## GaN (gallium mononitride), (V$_{\mathrm{Ga}}$–S$_{\mathrm{N}}$) defect complex, charge -1, spin 1/2, about C1 symmetry, nucleus: S with 3 Ga at 2.24 to 2.27 Å, part of the defect, 3.08 Å from the atom with the most spin
DD-PBE0 on HSE06 geometries results
quadrupole coupling eQVzz/h of ³³S: 6.28 MHz
net spin on the atom (in its Voronoi cell): 0.025 electrons